DFT results

1. Ba2LaRuO6 (P-1), Ir substituting for Ru, 1 in 4: r²SCAN (remark: not the ground state; doubtful) substitutional energy 1.2 eV
2. MgAg6Bi (P-6m2), Au substituting for Ag (site 2 of 2), 1 in 18: LDA (remark: doubtful: it includes the strain energy of another functional's geometry) substitutional energy -0.3 eV
3. Cs2InBiI6 (R-3), Pb substituting for Bi, 1 in 4: GGA-PBEsol (remark: doubtful) substitutional energy -0.3 eV
4. Sn₂CdPbSe₄ (P2/m, monoclinic), Cl on the Se site (next to 1 Cd, 2 Pb and 3 Sn), substituted fraction x = 1/16: HSE (remark: doubtful: it includes the strain energy of another functional's geometry) substitutional energy -0.2 eV
5. Pd₃B (Pnma, orthorhombic), Pt on the Pd site (13-fold site), substituted fraction x = 1/24: r²SCAN+SOC (remark: doubtful: it includes the strain energy of another functional's geometry) substitutional energy 0.0 eV
6. HfRh2Ga (P4/mmm), Pd substituting for Rh, 1 in 16: r²SCAN substitutional energy 0.8 eV
7. wolframite TaInO₄ (P2/c, monoclinic), Y on the Ta site, substituted fraction x = 1/4: r²SCAN+D3(BJ)-ATM substitutional energy 4.5 eV
8. cubic Laves phase Co₂Nb, Sb on the Nb site, substituted fraction x = 1/8: HSE (remark: doubtful: it includes the strain energy of another functional's geometry) substitutional energy -0.2 eV
9. GaCuTe₂ (P3m1, trigonal), I on the Te site (next to 3 Cu and 1 Ga), substituted fraction x = 1/18: SCAN+rVV10 (remark: doubtful: it includes the strain energy of another functional's geometry) substitutional energy 0.2 eV
10. HfSc₃C₂S₂ (P3m1, trigonal), Te on the S site (next to 3 Hf and 3 Sc), substituted fraction x = 1/8: GGA-PBEsol substitutional energy 2.7 eV
11. MgZn3Te4 (Amm2), Au substituting for Zn (site 2 of 2), 1 in 12: HSE substitutional energy 1.9 eV
12. SiSe2 (P21/c), Cr substituting for Si (site 1 of 2), 1 in 8: LDA substitutional energy 1.3 eV